formula & case & method & remark & result \\
\hline
rock-salt CaO with 8 Be for Ca in 16 formula units & one quasi-random cell, stress-free, space group P1 & PBEsol & not checked against measurements; the rock-salt cell is probably only metastable; the rock-salt cell is partly reconstructed & lowest zone-centre optical mode frequency (32-atom cell, LO–TO splitting neglected) 80 cm⁻¹; highest Γ-point optical phonon frequency (32-atom cell, without LO-TO splitting) 1090 cm⁻¹ \\
perovskite-type BaTiO$_3$ in which calcium replaces 1 of the barium atoms and zirconium replaces 1 of the titanium atoms in 8 formula units & one quasirandom arrangement, vanishing stress tensor, sp. gr. R3m & PBEsol & not checked against measurements & lowest zone-centre optical mode frequency (40-atom cell, LO–TO splitting neglected) 59 cm⁻¹; highest Γ-point optical phonon frequency (40-atom cell, without LO-TO splitting) 798 cm⁻¹ \\
TiO$_2$:Dy,H (rutile, 1 Dy_Ti + 1 H_i in 16 f.u.) & stress-free P1 structure, lowest-energy arrangement identified & PBEsol & not checked against measurements; the rutile cell can't hold a distortion that may lower it & lowest zone-centre optical mode frequency (49-atom cell, LO–TO splitting neglected) 36 cm⁻¹; highest Γ-point optical phonon frequency (49-atom cell, without LO-TO splitting) 3215 cm⁻¹ \\
perovskite-type SrTiO$_3$ in which sodium replaces 2 of the strontium atoms and niobium replaces 2 of the titanium atoms in 8 formula units & single stress-free SQS cell, P1 & PBEsol & not checked against measurements; functionals give different space groups & lowest zone-centre optical mode frequency (40-atom cell, LO–TO splitting neglected) 32 cm⁻¹; highest Γ-point optical phonon frequency (40-atom cell, without LO-TO splitting) 860 cm⁻¹ \\